Simulation summary

* gallium nitride, zinc incorporated on the gallium sublattice next to a vacancy on the nitrogen sublattice, total magnetic moment 0 μB for q = +2 and 1 μB for q = +1: DFT-r2SCAN (remark: one charge is never the lowest (negative U); such energies were too low in their lab check) vertical emission energy if radiative (electron capture at charge +2) 1.08 eV, vertical photoionization energy (hole release from charge +2) 1.29 eV
* diamond cubic Si [Fd-3m], Ga on Si's site next to interstitial Ni, net spin 1 μB at charge 0 and 0 μB at charge -1: DFT-HSE06 (remark: such energies were too low in their lab check) vertical emission energy if radiative (electron capture at charge 0) 0.34 eV, vertical photoionization energy (electron release from charge -1) 0.57 eV, vertical emission energy if radiative (hole capture at charge -1) 0.57 eV, vertical photoionization energy (hole release from charge 0) 0.80 eV
* gallium arsenide, zinc incorporated on the gallium sublattice next to a vacancy on the arsenic sublattice, spin magnetic moments of 1 and 0 μB in charge states +1 and 0, respectively, metastable in charge state 0: DD-r2SCAN (remark: one charge is never the lowest (negative U); such values missed their lab check) vertical emission energy if radiative (electron capture at charge +1) 0.50 eV, vertical photoionization energy (hole release from charge +1) 0.84 eV
* alpha-alumina [No. 167], zinc incorporated on the aluminum sublattice next to a hydrogen interstitial defect, total magnetic moment 1 μB for q = -1 and 0 μB for q = -2: DFT-r2SCAN (remark: one charge is never the lowest (negative U); the pair isn't bound at some charges; such energies were too low in their lab check) vertical emission energy if radiative (electron capture at charge -1) 0.61 eV, vertical photoionization energy (electron release from charge -2) 4.49 eV, vertical emission energy if radiative (hole capture at charge -2) 2.66 eV, vertical photoionization energy (hole release from charge -1) 6.54 eV
* diamond (carbon), substitutional germanium next to a hydrogen interstitial defect, total magnetic moment 0 μB for q = +1 and 1 μB for q = 0: DD-r2SCAN (remark: it has rearranged away from the named sites; the pair isn't bound at some charges; such values missed their lab check) vertical emission energy if radiative (electron capture at charge +1) 3.62 eV, vertical photoionization energy (electron release from charge 0) 4.31 eV, vertical emission energy if radiative (hole capture at charge 0) 1.28 eV, vertical photoionization energy (hole release from charge +1) 1.97 eV
* magnesium oxide, carbon incorporated on the oxygen sublattice, total magnetic moment 1 μB for q = +5 and 0 μB for q = +4: DFT-HSE06 (remark: it has rearranged away from the named sites; one charge is never the lowest (negative U); an unsure charge correction; such energies were too low in their lab check) vertical emission energy if radiative (electron capture at charge +5) 4.75 eV, vertical photoionization energy (hole release from charge +5) 1.79 eV
* 4H-silicon carbide, germanium incorporated on the silicon sublattice next to a silicon-on-carbon antisite defect, at the h site of Si and the k site of C, spin moment 1 μB in charge state +1 and 0 μB in charge state 0: DD-r2SCAN (remark: the same atoms are lower as another defect; such values missed their lab check) vertical emission energy if radiative (electron capture at charge +1) 2.72 eV, vertical photoionization energy (electron release from charge 0) 3.38 eV, vertical emission energy if radiative (hole capture at charge 0) 0.12 eV, vertical photoionization energy (hole release from charge +1) 0.78 eV
* wurtzite ZnO [P63mc], Re on Zn's site, net spin 1 μB at charge +4 and 2 μB at charge +3: DFT-r2SCAN (remark: an unsure charge correction; one charge would lose its carrier to a band; such energies were too low in their lab check) vertical emission energy if radiative (electron capture at charge +4) 0.97 eV, vertical photoionization energy (hole release from charge +4) 0.29 eV
* monoclinic hafnium oxide, silicon incorporated on the hafnium sublattice next to tungsten incorporated on the hafnium sublattice, spin magnetic moments of 1 and 2 μB in charge states +1 and 0, respectively, metastable in charge state +1: DD-r2SCAN (remark: such values missed their lab check) vertical emission energy if radiative (electron capture at charge +1) 1.96 eV, vertical photoionization energy (electron release from charge 0) 3.86 eV
* bixbyite In2O3 [Ia-3], Ga on In's site next to a vacancy of In, on the In site with 6 O neighbours at a mean 2.19 Å and the In site with 6 O neighbours at a mean 2.19 Å, net spin 2 μB at charge +1 and 1 μB at charge 0: HISS (remark: the same atoms are lower as another defect; such values missed their lab check) vertical emission energy if radiative (electron capture at charge +1) 0.90 eV, vertical photoionization energy (electron release from charge 0) 3.38 eV
* monoclinic zirconia, gold incorporated on the zirconium sublattice, total magnetic moment 1 μB for q = -4 and 0 μB for q = -5: HISS (remark: it has rearranged away from the named sites; one charge is never the lowest (negative U); an unsure charge correction; the host also self-traps holes; such values missed their lab check) vertical emission energy if radiative (hole capture at charge -5) 3.51 eV
* beta-Si3N4 [P63/m], B on Si's site next to a vacancy of N, on the N site with 3 Si neighbours at a mean 1.73 Å, net spin 0 μB at charge +2 and 1 μB at charge +1: DFT-r2SCAN (remark: one charge is never the lowest (negative U); such energies were too low in their lab check) vertical emission energy if radiative (electron capture at charge +2) 1.95 eV, vertical photoionization energy (hole release from charge +2) 3.04 eV
* beta-gallium oxide, lithium incorporated on the gallium sublattice next to a vacancy on the oxygen sublattice, CN(Ga site) = 4 O at 1.84 Å on average, CN(O site) = 3 Ga at 1.91 Å on average, total moment 1 μ_B in the +1 charge state and 0 μ_B in the 0 charge state: DD-r2SCAN (remark: such values missed their lab check) vertical emission energy if radiative (electron capture at charge +1) 2.31 eV, vertical photoionization energy (electron release from charge 0) 5.07 eV
* indium phosphide, manganese incorporated on the indium sublattice, total magnetic moment 4 μB for q = 0 and 5 μB for q = -1: DD-r2SCAN (remark: depends on the cell's size; such values missed their lab check) vertical emission energy if radiative (electron capture at charge 0) 1.16 eV, vertical photoionization energy (electron release from charge -1) 1.29 eV, vertical emission energy if radiative (hole capture at charge -1) 0.19 eV, vertical photoionization energy (hole release from charge 0) 0.32 eV
* anatase (titanium dioxide), vacancy on the titanium sublattice, spin magnetic moments of 2 and 1 μB in charge states 0 and -1, respectively, metastable in charge state -1: DFT-r2SCAN (remark: one charge is never the lowest (negative U); the host also self-traps holes; such energies were too low in their lab check) vertical emission energy if radiative (hole capture at charge -1) 0.17 eV
* hexagonal lanthanum oxide, carbon incorporated on the oxygen sublattice, spin magnetic moments of 1 and 2 μB in charge states +3 and +2, respectively, metastable in charge state +2: DD-r2SCAN (remark: one charge is never the lowest (negative U); the host also self-traps holes; such values missed their lab check) vertical emission energy if radiative (hole capture at charge +2) 3.28 eV, vertical photoionization energy (hole release from charge +3) 5.65 eV